* L12 AgCu3(111) surface, 8.6 Å film: r²SCAN+rVV10 electron work function 4.78 eV
* Fe3PtNi2(110) surface [P4/mmm], 7.3 Å film: r²SCAN electron work function 4.72 eV
* Rh3Pt [P63/mmc], (0001) surface, 4.4 Å film: rev-vdW-DF2 electron work function 5.61 eV
* HfZrMoIr(110) surface [F-43m], 9.2 Å film: r²SCAN+SOC electron work function 4.31 eV